formula; symmetry; functional; result
Y₂Sc₃Ni₂; C2/m; DFT (r2SCAN); "N_4d(E_F) of Y in states/(eV·Y atom) 1.25; N_3d(E_F) of Sc in states/(eV·Sc atom) 0.97; N_3d(E_F) of Ni in states/(eV·Ni atom) 0.28"
TaVGeC; P6̄m2; DFT (r2SCAN); "N_5d(E_F) of Ta in states/(eV·Ta atom) 0.42; N_3d(E_F) of V in states/(eV·V atom) 0.80; N_4s(E_F) of Ge in states/(eV·Ge atom) 0.031; N_4p(E_F) of Ge in states/(eV·Ge atom) 0.19; N_2p(E_F) of C in states/(eV·C atom) 0.081"
Y₁₂Cu₅Sn; Immm; DFT (r2SCAN); "N_4d(E_F) of Y in states/(eV·Y atom) 0.81; N_3d(E_F) of Cu in states/(eV·Cu atom) 0.087; N_5s(E_F) of Sn in states/(eV·Sn atom) 0.027; N_5p(E_F) of Sn in states/(eV·Sn atom) 0.18"
Y₃Cu₂Al₇; R3̄m; DFT (r2SCAN); "N_4d(E_F) of Y in states/(eV·Y atom) 0.85; N_3d(E_F) of Cu in states/(eV·Cu atom) 0.067; N_3p(E_F) of Al in states/(eV·Al atom) 0.23"
BaMg4Si2; Cmmm; DFT (r2SCAN); "N_5d(E_F) of Ba in states/(eV·Ba atom) 0.41; N_3p(E_F) of Si in states/(eV·Si atom) 0.26"
Ba₃Cu; P4/mmm; DFT (r2SCAN); "N_5d(E_F) of Ba in states/(eV·Ba atom) 0.76; N_3d(E_F) of Cu in states/(eV·Cu atom) 0.050"
SrCaMg2In2; P-3m1; DFT (r2SCAN); "N_4d(E_F) of Sr in states/(eV·Sr atom) 0.50; N_3d(E_F) of Ca in states/(eV·Ca atom) 0.38; N_5s(E_F) of In in states/(eV·In atom) 0.018; N_5p(E_F) of In in states/(eV·In atom) 0.70"
Ba₂SrAl₂Si₂; Immm; DFT (r2SCAN); "N_5d(E_F) of Ba in states/(eV·Ba atom) 0.44; N_4d(E_F) of Sr in states/(eV·Sr atom) 0.45; N_3p(E_F) of Al in states/(eV·Al atom) 0.21; N_3p(E_F) of Si in states/(eV·Si atom) 0.11"
La₆FeCu₂; P2₁/c; DFT (r2SCAN); "N_5d(E_F) of La in states/(eV·La atom) 1.07; N_4f(E_F) of La in states/(eV·La atom) 0.11; N_3d(E_F) of Fe in states/(eV·Fe atom) 0.65; N_3d(E_F) of Cu in states/(eV·Cu atom) 0.063"
FeSbTe; Pmn2₁; DFT (r2SCAN); "N_3d(E_F) of Fe in states/(eV·Fe atom) 0.22; N_5s(E_F) of Sb in states/(eV·Sb atom) 0.016; N_5p(E_F) of Sb in states/(eV·Sb atom) 0.057; N_5s(E_F) of Te in states/(eV·Te atom) 0.013; N_5p(E_F) of Te in states/(eV·Te atom) 0.070"
Ba₄SbSe₂; I4₁/amd; r2SCAN+rVV10; "N_5d(E_F) of Ba in states/(eV·Ba atom) 0.53; N_5s(E_F) of Sb in states/(eV·Sb atom) 0.003; N_5p(E_F) of Sb in states/(eV·Sb atom) 0.025; N_4p(E_F) of Se in states/(eV·Se atom) 0.022"
Sc₁₂AgAl₃; P4/mmm; DFT (r2SCAN); "N_3d(E_F) of Sc in states/(eV·Sc atom) 0.98; N_4d(E_F) of Ag in states/(eV·Ag atom) 0.079; N_3p(E_F) of Al in states/(eV·Al atom) 0.19"